Computed values

The (3 1 0) facet of monoclinic Ag<sub>2</sub>Mg<sub>2</sub>CdTe<sub>4</sub> (space group C2/m, no. 12) was studied in r2SCAN+rVV10, where its surface energy equals 0.41 J/m².